First-principles data

According to r2SCAN+rVV10, NaAuSc6I12 (space group R-3, no. 148) has a volume of 33.2 Å³/atom.
According to r2SCAN, ScHf3N4 (space group Cmmm) has a volume of 11.5 Å³/atom.
According to r2SCAN+U, YNi2Ge2 (space group I4/mmm) has a volume of 15.9 Å³/atom.
At the r2SCAN level, ZrGaSi (space group Cmcm, no. 63) shows a volume of 17.3 Å³/atom.